Simulation summary

Q: What does r²SCAN give for radium lutetium fluoride (RaLuF5) (space group C2/c)?
A: The r2SCAN gap without the coupling is 7.31 eV.

Task: estimate the r²SCAN result for Mn3GeC (space group I4/mcm).
Answer: interband ε2 (0.5 eV) 48, interband ε2 (0.75 eV) 40, interband ε2 (1 eV) 37, interband ε2 (1.25 eV) 37, interband ε2 (1.5 eV) 29 and interband ε2 (2 eV) 22

Q: What does r²SCAN give for NiCuSn2 (space group Pmma)?
A: The states at the Fermi level is 0.43 per eV per atom.

Task: estimate the r²SCAN result for Ag2CdGaF8 (space group P2/m).
Answer: nearest neighbours (Ga–F) 1.90 Å, nearest neighbours (Cd–F) 2.18 Å and nearest neighbours (Ag–F) 2.21 Å